First-principles data

PtCu$_6$ (space group No. 139), neutral C interstitial (C$_{i}$), calculated in a cell of 35 atoms / DFT (r2SCAN) / density of states within about 0.4 eV of the Fermi energy 0.288 states/eV per atom
Y2SiS (space group I41/amd), (110) surface, 9.9 Å film / DFT (PBEsol) / calculated VBM–CBM gap 0.00 eV